First-principles data

crystal  system  method  remark  lower bound on the uptake rate on Mo(110) relative to that on AlN at 550 °C, as log10  upper bound for the uptake rate on Mo(110) relative to that on AlN, as log10, at 550 °C
bare Mo(110) surface against an AlN(0001) surface with mixed NH₂/NH₃ termination, three NH₂ for every NH₃ on the top Al atoms  initial uptake of MoCl5 after the inhibitor pyridine (100 Pa; a full layer wherever it stays), P_prec = 10 Pa  transition-state theory on r2SCAN+rVV10 (no better than guessing on published processes)  this method missed its lab check on sticking probabilities; first steps on ideal surfaces, not a film's selectivity; the limits are for a further step that takes 1 s or no time; this approach missed its lab check on selectivity; uptake on AlN may be too low; uptake on Mo(110) may be too high  -0.9  3.8